Simulation summary

beta-gallia, arsenic dopant on a gallium site, charge +1, spin 1/2, on the Ga site with 4 O at a mean 1.84 Å, about Cs symmetry, nucleus: Ga with 6 O at 1.92 to 2.11 Å, 3.54 Å from the atom with the most spin, mean of 2 alike | DD-PBE0 on HSE06 geometries (remark: this charge is never the stable one) | ⁶⁹Ga quadrupole coupling constant: 18.7 MHz | spin-up minus spin-down electron count in the atom's Voronoi cell: 0.006 electrons